Simulation summary

4H-silicon carbide, vanadium dopant on a Si site, 4H polytype, charge -1, spin 1, on the quasi-cubic site of Si, about C3v symmetry
functional: PBEsol on HSE06 geometries
combined contribution of all carbon atoms to the net spin magnetisation: 0.09 electrons
combined contribution of all silicon atoms to the net spin magnetisation: 0.21 electrons
combined contribution of all vanadium atoms to the net spin magnetisation: 1.70 electrons